Simulation summary

DFT (PBE) predicts that NbV3O8 (P2/m, No. 10) has a formation energy of -2.45 eV/atom.
PET-OMAD-S (machine-learned potential) predicts that GaIn4Sb5 (Imm2) has a formation energy of -0.08 eV/atom.